compound; symmetry; method; ΔEf [eV/atom]
Cs2TlAgBr6; Fm-3m; DFT (PBE); -1.0